Calculations on copper tantalum niobium sulfide (Cu2TaNbS6) [Pmc21, No. 26] with HSE06 yield a computed direct band gap of 1.088 eV.
Calculations on lanthanum scandium hafnium oxide (LaScHf2O7) [Immm, No. 71] (C2-ordered, unlike-pair fraction 67%) with SevenNet-0 (machine-learned potential) (remark: doubtful: the cells may differ in a second way, such as a distortion that only some of them made, so their differences needn't come from the stated change) yield a compression modulus of 155 GPa.
With PBEsol, we obtain for Mg3CdN2I2 [Cmm2] (+2.4% uniaxial strain along [010]) a lattice parameter a of 7.459 Å, a unit cell dimension b of 7.799 Å, a unit-cell parameter c of 6.128 Å, a mass density of 4.352 g cm⁻³, a ⟨dNN⟩ of 2.275 Å and a minimum first-shell distance around Mg of 2.052 Å.
With revTPSS, we obtain for Ge2InSbTe5 [R3m, No. 160] (remark: doubtful: it includes the strain energy of another functional's geometry) a formation energy per atom of -0.15 eV atom⁻¹.